Computed values

Task: estimate the r2SCAN meta-GGA result for CaZn2As2 (#164).
Answer: Frohlich mass (hole) 0.29 m_e and Fröhlich effective mass for electrons 0.25 m_e

Q: What does r2SCAN meta-GGA give for Pb7SnTe8 (#225)?
A: The Frohlich mass (hole) is 0.073 m_e and the Fröhlich effective mass for electrons is 0.15 m_e.

Task: estimate the r2SCAN meta-GGA result for ordered BaTe0.5Se0.25S0.25 (#10).
Answer: Frohlich mass (hole) 0.67 m_e and Fröhlich effective mass for electrons 0.44 m_e

Q: What does r2SCAN meta-GGA give for beta-Ge3N4?
A: The Frohlich mass (hole) is 4.6 m_e and the Fröhlich effective mass for electrons is 0.26 m_e.

Task: estimate the r2SCAN meta-GGA result for LiSr3NbO6 (#167).
Answer: Frohlich mass (hole) 3.2 m_e and Fröhlich effective mass for electrons 1.4 m_e

Task: estimate the r2SCAN meta-GGA result for Si2ON2 (#36).
Answer: Frohlich mass (hole) 3.1 m_e and Fröhlich effective mass for electrons 0.47 m_e

Task: estimate the r2SCAN meta-GGA result for B1 MgS.
Answer: Frohlich mass (hole) 1.1 m_e and Fröhlich effective mass for electrons 0.35 m_e

Task: estimate the r2SCAN meta-GGA result for ordered AgCd0.5Zn1.5GaS4 (#1).
Answer: Frohlich mass (hole) 1.1 m_e and Fröhlich effective mass for electrons 0.19 m_e

Q: What does r2SCAN meta-GGA give for PrCdSbO (#129)?
A: The Frohlich mass (hole) is 0.61 m_e and the Fröhlich effective mass for electrons is 1.5 m_e.

Q: What does r2SCAN meta-GGA give for alpha-Li7VN4?
A: The Frohlich mass (hole) is 1.4 m_e and the Fröhlich effective mass for electrons is 2.0 m_e.

Task: estimate the r2SCAN meta-GGA result for CuPt2S4 (P2/m).
Answer: Frohlich mass (hole) 0.85 m_e and Fröhlich effective mass for electrons 0.29 m_e

Task: estimate the r2SCAN meta-GGA result for SrCa2O3 (P-3m1).
Answer: Frohlich mass (hole) 1.5 m_e and Fröhlich effective mass for electrons 0.59 m_e

Task: estimate the r2SCAN meta-GGA result for ordered W0.25Mo0.75Se2 (#187).
Answer: Frohlich mass (hole) 1.4 m_e and Fröhlich effective mass for electrons 0.62 m_e

Task: estimate the r2SCAN meta-GGA result for bütschliite K2Ca(CO3)2.
Answer: Frohlich mass (hole) 2.5 m_e and Fröhlich effective mass for electrons 0.92 m_e

Q: What does r2SCAN meta-GGA give for pyroxene-type BiGaO3?
A: The Frohlich mass (hole) is 1.4 m_e and the Fröhlich effective mass for electrons is 0.36 m_e.

Q: What does r2SCAN meta-GGA give for CaTa4O11 (P6322)?
A: The Frohlich mass (hole) is 3.2 m_e and the Fröhlich effective mass for electrons is 5.6 m_e.